Within r2SCAN+U shifted to the HSE06 gap, KLi3Mn4F12 (Im-3) is found to have a refractive index at long wavelengths of 1.47, an electronic permittivity of 2.17, a refractive index at 589 nm of 1.48, a Abbe number of 74, an onset of direct absorption at 1 per μm of 6.24 eV and a calculated onset above band gap of 0.81 eV.
orthorhombic TiAtCl2 (Amm2) was studied in r2SCAN+U+rVV10, where its electron mass (along a) equals 4.2 m_e, its electron mass (along b) equals 16 m_e and its electron mass (along c) equals 19 m_e.
Within r2SCAN+rVV10, hexagonal K3Se2S (P-62m) is found to have an energy above hull of 0.0 meV/atom, a cohesive energy of 2.99 eV/atom and a density of 2.63 g/cm³.
Within r2SCAN+rVV10, monoclinic yttrium gold telluride (YAuTe2) (Cm) is found to have an electron mass (along b) of 0.20 m_e, an electron mass (at 6° from the normal to the ab plane) of 1.0 m_e and an electron mass (at 6° from a) of 2.9 m_e.
monoclinic C17H14ClNO (P21) was studied in r2SCAN+rVV10 shifted to the HSE06 gap, where its refractive index at long wavelengths equals 1.78, its electronic permittivity equals 3.18, its refractive index at 589 nm equals 1.84, its birefringence at long wavelengths equals 0.369, its birefringence at 589 nm equals 0.427 and its Abbe number equals 19.
Within r2SCAN, tetragonal intermetallic ScRu2Ga (P4/mmm) is found to have a bulk modulus of 178 GPa.
Within r2SCAN, Li5La5Si4N12 (P-4b2) is found to have a mean electron effective mass of 1.50 m_e.
Within r2SCAN+rVV10, orthorhombic palladium ditelluride (Pnma) is found to have an electrons per atom (filled shells, Pd 4d) of 9.1, a band centre from the Fermi level (filled shells, Pd 4d) of -3.75 eV, an electrons per atom (filled shells, Te 5s) of 1.9, a band centre from the Fermi level (filled shells, Te 5s) of -11.77 eV, an electrons per atom (filled shells, Te 5p) of 4.1 and a band centre from the Fermi level (filled shells, Te 5p) of -3.58 eV.
Within r2SCAN+U, monoclinic CrP2O7 (P21/c) is found to have an other spins edge below the valence band top of 0.68 eV and an other spins edge above the conduction band bottom of 1.93 eV.
Within r2SCAN, orthorhombic silver(I) selenate (Fddd) is found to have an electron mass (along c) of 0.31 m_e, an electron mass (along b) of 0.39 m_e and an electron mass (along a) of 0.42 m_e.
Within r2SCAN+rVV10, orthorhombic scandium bismuth telluride (Sc4Bi3Te) (Cmmm) is found to have a volume of 26.4 Å³/atom.
tetragonal dipotassium hexafluorostannate (P42/mnm) was studied in r2SCAN, where its electrons per atom (filled shells, K 3p) equals 6.0, its band centre from the valence band top (filled shells, K 3p) equals -8.88 eV, its electrons per atom (filled shells, Sn 5s) equals 0.5, its band centre from the valence band top (filled shells, Sn 5s) equals -4.74 eV, its electrons per atom (filled shells, Sn 5p) equals 0.7 and its band centre from the valence band top (filled shells, Sn 5p) equals -2.48 eV.
monoclinic Bi2Y4AsP (P2/m) was studied in r2SCAN+rVV10, where its absorption of a small sphere in water (400 to 700 nm) equals 10 μm²/μm³ and its absorption of a small sphere in water (700 to 1350 nm) equals 6.1 μm²/μm³.
RbTl2PaF8 (I-4m2) was studied in r2SCAN, where its formation energy equals -3.25 eV/atom.
orthorhombic intermetallic La2Cu2Zn (Cmmm) was studied in r2SCAN, where its states at the Fermi level equals 0.75 per eV per atom.
La3RuSn (Pm) was studied in r2SCAN, where its electrons per atom (filled shells, Sn 5s) equals 1.4, its band centre from the Fermi level (filled shells, Sn 5s) equals -7.05 eV, its electrons per atom (filled shells, Sn 5p) equals 3.0 and its band centre from the Fermi level (filled shells, Sn 5p) equals -1.66 eV.
Li2AgYBr6 (C2) was studied in r2SCAN+rVV10 shifted to the HSE06 gap, where its onset of direct absorption at 1 per μm equals 4.99 eV, its calculated onset above band gap equals 0.25 eV, its onset of direct absorption at 10 per μm equals 5.18 eV, its direct absorption at 589 nm equals 0.00 per μm and its efficiency of an ideal solar cell 0.5 μm thick by direct absorption equals 0.0 %.
Within r2SCAN+U, monoclinic silver cadmium plutonium oxide (Ag3Cd2PuO6) (C2/m) is found to have an electrons per atom (filled shells, Ag 4d) of 9.7, a band centre from the valence band top (filled shells, Ag 4d) of -2.89 eV, an electrons per atom (filled shells, Cd 4d) of 9.9, a band centre from the valence band top (filled shells, Cd 4d) of -7.10 eV, an electrons per atom (filled shells, Pu 6d) of 1.6 and a band centre from the valence band top (filled shells, Pu 6d) of -4.18 eV.
HfNbO4 (Cmmm) was studied in r2SCAN, where its elastic constant (C44) equals 78.7 GPa, its elastic constant (C55) equals 108 GPa and its elastic constant (C66) equals 38.9 GPa.
GaCrTeO6 (P42nm) was studied in r2SCAN+U, where its elastic constant (C11) equals 287 GPa, its elastic constant (C12) equals 185 GPa, its elastic constant (C13) equals 143 GPa, its elastic constant (C33) equals 473 GPa, its elastic constant (C44) equals 122 GPa and its elastic constant (C66) equals 211 GPa.
Within r2SCAN, A15 triniobium aluminide is found to have a nearest neighbours (Nb–Nb) of 2.59 Å and a nearest neighbours (Nb–Al) of 2.90 Å.
monoclinic PbRb2SeS (P21/m) was studied in r2SCAN+rVV10, where its formation energy equals -1.04 eV/atom.
orthorhombic intermetallic LaYCu2 (Amm2) was studied in r2SCAN, where its formation energy equals -0.17 eV/atom.
Within HSE06, monoclinic Fe5O2F8 (P21) is found to have a calculated band gap of 1.35 eV.
Mg8Zn3Ga2 (Cmmm) was studied in r2SCAN, where its resistivity times mean free path along worst axis equals 17.0 ×10⁻¹⁶ Ω m².
Hf2MnPt9 (P4/mmm) was studied in r2SCAN, where its largest spin moment within a sphere equals 4.22 μB.
Within r2SCAN, monoclinic intermetallic Mg4NiBi (C2/c) is found to have an absorption of a small sphere in water (400 to 700 nm) of 13 μm²/μm³ and an absorption of a small sphere in water (700 to 1350 nm) of 4.2 μm²/μm³.
Within r2SCAN shifted to the HSE06 gap, monoclinic Cs2PdSe2O6 (C2/m) is found to have an onset of direct absorption at 1 per μm of 3.67 eV, a calculated onset above band gap of 0.28 eV, an onset of direct absorption at 10 per μm of 3.96 eV, a direct absorption at 589 nm of 0.00 per μm and an efficiency of an ideal solar cell 0.5 μm thick by direct absorption of 0.9 %.
Within r2SCAN, monoclinic Sc2O7Te2 (C2/c) is found to have a nearest neighbours (Te–O) of 1.87 Å and a nearest neighbours (Sc–O) of 2.03 Å.
triclinic CrY6Ge2S14 (P1) was studied in r2SCAN, where its hole mass (at 20° from [1−11]) equals 10 m_e and its hole mass (at 16° from b) equals 25 m_e.
Within r2SCAN, orthorhombic magnesium platinum oxide (MgPt3O6) (Cmmm) is found to have a bulk over shear modulus of 2.70, a longitudinal sound speed of 5.50 km/s, a transverse sound speed of 2.74 km/s, a mean sound speed of 3.07 km/s, a Debye temperature of 409 K and a minimum lattice thermal conductivity of 1.2 W/(m K).
Within r2SCAN+rVV10, orthorhombic barium silver telluride (Ba4AgTe3) (Pmmm) is found to have an electrons per atom (filled shells, Ag 4d) of 9.9, a band centre from the Fermi level (filled shells, Ag 4d) of -5.25 eV, an electrons per atom (filled shells, Ba 5p) of 6.0, a band centre from the Fermi level (filled shells, Ba 5p) of -14.65 eV, an electrons per atom (filled shells, Te 5s) of 1.9 and a band centre from the Fermi level (filled shells, Te 5s) of -11.42 eV.